Computed values

[r²SCAN+D3(BJ)] Au4Se4BrCl3 (space group P1, #1): mean electron effective mass = 0.30 m_e